Compound; Space group; Case; Theory; Remark; Result; expt.
SnGe7Se5TeS2; Pm; -; rev-vdW-DF2; -; E_form -0.28 eV/atom; -
In₂SeS; P3̄m1; 2D form, 2L; hybrid DFT (HSE06); -; computed E_gap 2.03 eV; -
Sb₂Se₂Te; R3̄m; 2D form, 3L; HSEsol; -; computed E_gap 0.57 eV; -
PbCdSSe; R3m; -; DFT (PBEsol); -; "lattice parameter a 4.095 Å; unit-cell edge length c 22.94 Å"; -
TiNbCo₆; P4/mmm; -; DFT (PBE); -; average DOS within approximately ±0.4 eV of the Fermi level 1.143 states/eV per atom; -
AgPb; Pm3̄m; neutral V_Pb center, supercell of 32 atoms, under silver-rich conditions; LAK; doubtful: it includes the strain energy of another functional's geometry; E_form 0.09 eV; -
YScInN₃; I4mm; -; hybrid DFT (HSE06); -; computed minimum direct band gap 1.773 eV; -
YBi3Se4; Pm-3m; -; DFT (PBEsol); -; "mass density 7.888 g/cm^3; ⟨d_NN⟩ 3.006 Å; lattice parameter a 6.011 Å; mean bond length at the Bi site for 6-fold coordination 3.006 Å; mean bond length at the Y site for 6-fold coordination 3.006 Å"; -
CdZnTe₂; R3m; (112̄0) surface plane, film thickness 9.0 Å; PBE+D3(BJ); -; E_vac − E_VBM 5.23 eV; -
Ag₆AlSn; Pmm2; Cd_Ag center (site 4 of 4), substitution level 1/24; PET-OMat-S (machine-learned potential); -; substitution energy E_sub 0.11 eV; -
Ca3S2Se; P-6m2; (11-20) surface, 6.0 Å film; DFT (r2SCAN); -; EA 2.30 eV; -
AgAu2; Immm; (010) surface, 10.2 Å film; DFT (PBEsol); -; surface energy σ 1.16 J m⁻²; -
scandium aluminate; C2/m; (100) surface plane, film thickness 18.5 Å; DFT (PBEsol); -; E_vac − E_VBM 6.47 eV; -
BaMg₂Bi₂; P3̄m1; Sn_Bi center, substitution level 1/12; DFT (PBEsol); -; "lattice parameter a 4.848 Å; unit-cell edge length c 8.154 Å; average distance from the dopant site to its 4 nearest neighbors 2.884 Å; volume change per atom -0.313 %"; -
tetragonal barium tetrafluorostannate; -; 2D form, 2L; r2SCAN+D3(BJ); -; cleavage energy 0.30 J m⁻²; -
Ga₃AsN₂; Cmc2₁; neutral V_Ga center (3-fold site), supercell size: 36 atoms; DFT (PBEsol); -; "total spin magnetic moment of the cell 1 Bohr magnetons; maximum local spin moment 0.256 Bohr magnetons"; -
Bi₂Sb₂S₃Te₃; Cm; -; PBE+D3(BJ); -; E_form -0.27 eV/atom; -
BiSbSe₃; -; Zr_Bi center in a sheet, substitution level 1/7; DFT (PBE); doubtful; vacuum work function 4.18 eV; -
CaAl₂PbSi; P3m1; -; DFT (PBEsol); -; average DOS within approximately ±0.2 eV of the Fermi level 0.258 states/eV per atom; -
Zn6S4SeTe; P3m1; neutral S vacancy (site 1 of 4), 36-atom cell; DFT (PBEsol); -; "computed widest band gap in the vicinity of the Fermi level 0.335 eV; computed energy gap between occupied and unoccupied states 0.335 eV"; -
rock salt magnesium selenide; Fm3̄m; (110) surface plane, film thickness 7.8 Å; DFT (PBEsol); -; computed minimum direct band gap 1.273 eV; bulk MgSe (zinc blende, F-43m): band gap 4.05 eV (300 K)
ScInF6; R-3; (10-10) surface, 4.9 Å film; DFT (r2SCAN); doubtful: the cells may differ in a second way, such as a distortion that only some of them made, so their differences needn't come from the stated change; EA 4.66 eV; -
HZO; Pc; (010) surface plane, film thickness 15.1 Å; DFT (PBEsol); -; "⟨d_NN⟩ 2.055 Å; vertical distance between the film's topmost and bottommost nuclei 14.27 Å; shortest interatomic distance 1.956 Å"; -
W3MoSe6Te2; P3m1; Cr substituting for W (site 1 of 3), 1 in 9; rev-vdW-DF2; doubtful; "lattice parameter a 3.355 Å; unit-cell edge length c 26.58 Å; average distance from the dopant site to its 6 nearest neighbors 2.553 Å; volume change per atom -0.575 %"; -
BiSbSeTe₂; P2₁/m; 2D form, number of layers: 1; r2SCAN+rVV10; -; directional harmonic mean hole mass ⟨1/m_h*⟩⁻¹ 0.671 m₀; -
Cd3S2Se; P3m1; neutral Cd-on-Se antisite, 24-atom cell, from the pure elements; DFT (PBEsol); -; E_form 3.51 eV; -
SnGeSi₂O₈; P1; -; DFT (PBE); -; E_form -2.06 eV/atom; -
iridium; -; (110) surface plane, film thickness 8.1 Å; DFT (r2SCAN); -; "⟨d_NN⟩ 2.609 Å; vertical distance between the film's topmost and bottommost nuclei 6.521 Å; shortest interatomic distance 2.592 Å"; -
CdMnTe₂; P3̄m1; (101̄0) surface plane, film thickness 14.7 Å; DFT (PBEsol); not the ground state; "average DOS within approximately ±0.2 eV of the Fermi level 0.272 states/eV per atom; DOS spin polarization near E_F 0.05 %; maximum local spin moment 4.361 Bohr magnetons"; -
indium monotelluride; R3m; 2D form, number of layers: 1; HSE06@PBE; -; E_vac − E_VBM 5.80 eV; -
WMo₂S₃Se₃; Cm; P_S center (site 2 of 3), 11.1% P-doped; PBE+D3(BJ); -; "lattice parameter a 12.34 Å; b 3.232 Å; unit-cell edge length c 9.653 Å; average distance from the dopant site to its 3 nearest neighbors 2.432 Å; volume change per atom -1.111 %"; -
YAl₃P₄; Cm; -; DFT (PBE); -; electron effective mass 0.61 m₀; -